| compound | system | method | remark | reaction energy with the separated reactants as the zero of energy, to the product [eV] |
|---|---|---|---|---|
| α-cristobalite SiO2(101) with 4.9 single silanols per nm² | reaction O-Hf(NEtMe)3* + O3 → O-Hf(NEtMe)2(NMeCHMe-OOOH)* (oxidant's insertion; following O-H* + Hf(NEtMe)4 → O-Hf(NEtMe)3* + HNEtMe; the grafted Hf is bonded to one O and one OH of the surface), 1.63 nm² cell | r²SCAN+rVV10 | not checked against measurements | -2.38 |